MoSe2, sheet / DFT (PBE) / ionization potential (IP): 5.32 eV